- FeB-type YCu: r²SCAN ε″ (interband, 0.5 eV) 73, ε″ (interband, 0.75 eV) 56, ε″ (interband, 1 eV) 38, ε″ (interband, 1.25 eV) 30, ε″ (interband, 1.5 eV) 25, ε″ (interband, 2 eV) 13
- Ba2Pd6InSi (space group R-3m): r²SCAN ε″ (interband, 3 eV) 8.1, ε″ (interband, 5 eV) 4.1
- Ti5Nb5Si6 (space group Amm2): r²SCAN ε″ (interband, 0.5 eV) 81, ε″ (interband, 0.75 eV) 42, ε″ (interband, 1 eV) 30, ε″ (interband, 1.25 eV) 26, ε″ (interband, 1.5 eV) 26, ε″ (interband, 2 eV) 26
- Rb2SrSn2S4 (space group C2/m): r2SCAN+rVV10 effective mass of holes in the b direction 0.27 m_0, m_h* (∥ a) 1.3 m_0, effective mass of holes along c* 14 m_0
- SrAlOsO5 (space group C2/c): r²SCAN magnetic moment per atom 0.00 μB/atom
- YFe2 (space group I41/amd): r²SCAN V/N 16.6 Å3/atom
- Sr3Ag4Sn2 (space group C2/m): r²SCAN NN Ag–Sn separation 2.79 Å, NN Sr–Ag separation 3.27 Å
- KLiRhCl6 (space group P312): r2SCAN+rVV10 local magnetic moment on Rh 0.53 Bohr magnetons, local magnetic moment on Cl 0.05 Bohr magnetons